Computed values

r2SCAN meta-GGA gives Mg₅Rh₂ (Ibam, no. 72) a field gradient Vzz (Rh) of 1.55 ×10²¹ V/m² and a field gradient's asymmetry (Rh) of 0.00. r2SCAN meta-GGA predicts that Ti2Se3 (P21/m) has an electrons per atom (filled shells, Ti 3d) of 2.8, a band centre from the Fermi level (filled shells, Ti 3d) of -2.51 eV, an electrons per atom (filled shells, Se 4p) of 4.6 and a band centre from the Fermi level (filled shells, Se 4p) of -3.62 eV. r2SCAN+rVV10 predicts that C₁₀H₆Cl₆HgN₂ (P4̄b2, no. 117) has a bulk over shear modulus of 4.03, a longitudinal sound speed of 2.71 km/s, a transverse sound speed of 1.17 km/s, a mean sound speed of 1.32 km/s, a Debye temperature of 160 K and a minimum lattice thermal conductivity of 0.47 W/(m K). r2SCAN meta-GGA predicts that Sr₂Mn₂Ni₁₅ (R3̄m, no. 166) has a formation energy of 0.0 eV/atom. r2SCAN meta-GGA gives Fe3Rh4Ga (P4/mmm) a magnetic moment of 1.6 μB/atom. r2SCAN+U gives Cs4Cu3F10 (C2/m) an energy above hull of 1 meV/atom and a density of 4.89 g/cm³. r2SCAN meta-GGA predicts that CaSeO3 (P21/m) has an energy above hull of 47 meV/atom, a cohesive energy of 4.62 eV/atom and a density of 4.02 g/cm³. r2SCAN meta-GGA gives HfTi₂Pd (P4mm, no. 99) a shear modulus of 58.1 GPa, a Young's modulus of 153 GPa, a Poisson ratio of 0.31, a density of 9.08 g/cm³, a hydrostatic bulk modulus of 136 GPa and a universal anisotropy index of 0.86.